Calculated properties

Co3Cu5 (Pmm2, #25) | PBEsol | cell volume per atom: 11 Å³/atom
Ag2InSbSe4 (I-4m2, #119), -1% equibiaxial strain in (001) | HSE06 | near-Fermi-level density of states (DOS, window half-width ≈ 0.2 eV): 0.158 states/eV per atom
ordered MgSe0.75S0.25 (P-43m, #215) | PBEsol | cell volume per atom: 25 Å³/atom
PtCoGeSi (Pm) | r²SCAN | cell volume per atom: 14 Å³/atom